InAlGa₈Fe₂ (I4/m, #87) was studied in PET-OMat-S (machine-learned potential) (remark: doubtful: the cell and its end members may not have kept one structure), where its enthalpy of mixing ΔH_mix from the I4/mcm end members FeGa₄Al and FeGa₄In equals 5.871 meV/atom.